DFT results

MgZnO$_2$ (Amm2, No. 38), neutral oxygen self-interstitial (O$_\text{i}$), under -0.5% of biaxial strain in the (10-10) plane, 32-atom cell, from the pure elements
functional: MACE-MPA-0 (machine-learned potential)
formation energy: 1.50 eV

Nb$_2$MnSi$_6$ (C222, No. 21), (0 0 1) slab, 6.5 Å film
functional: GGA-PBE
magnetic moment: 0.00 μB/atom

Li$_2$BaMgAs$_2$O$_8$ (P$\bar{3}$, No. 147)
functional: PBEsol+D3
volume: 11.9 Å³/atom

Mo2CoS4 (C2/m), (100) surface, 5.6 Å film
functional: RPBE
density of states within about 0.2 eV of the Fermi level: 0.914 states/eV per atom